Computed values

## Na2NpSbTe4 [P2/m]
r2SCAN+rVV10 shifted to the HSE06 gap results
refractive index along c* at a wavelength of 589 nm: 3.28
refractive index na at 589 nm: 3.88
refractive index nb at 589 nm: 4.13

## C4H18Cl6Hg3N2O2S2 [P-1]
r2SCAN+rVV10 shifted to the HSE06 gap results
static index of refraction (electronic only): 1.87
high-frequency relative permittivity: 3.50
n at 589 nm: 1.92
zero-frequency electronic birefringence Δn(0): 0.118
double refraction for 589 nm light: 0.133
Abbe number: 27

## CuTaO3F [P-1]
r2SCAN+U results
Bader partial charge averaged over Cu sites: 1.33 e
Bader partial charge averaged over Ta sites: 3.01 e
Bader partial charge averaged over O sites: -1.19 e
Bader partial charge averaged over F sites: -0.76 e

## V3Mo4 [R-3]
DFT (r2SCAN) results
average atomic basin volume of vanadium from Bader analysis: 10.8 Å³
average atomic basin volume of molybdenum from Bader analysis: 17.3 Å³

## ScAlO3 [R-3]
DFT (r2SCAN) results
splitting of the top two valence bands: 0.04 eV

## La4CoIr [Cmmm]
DFT (r2SCAN) results
Re(ε) at 633 nm: -7.1
imaginary permittivity ε″ at 633 nm: 20

## Hf2Zr4C3P3 [C2/c]
DFT (r2SCAN) results
plasma energy ħω_p: 4.17 eV
Fermi velocity vF (rms): 5.01 ×10⁵ m/s
λ × ρ0: 14.6 ×10⁻¹⁶ Ω m²
lowest plasma frequency ωp: 1.80 eV
maximum plasma frequency: 4.95 eV
electrical resistivity times electron mean free path (ρ·λ) for transport along the best axis: 10.3 ×10⁻¹⁶ Ω m²

## Pb2CdPtO6 [Cmmm]
hybrid DFT (HSE06) results
calculated bandgap: 0.00 eV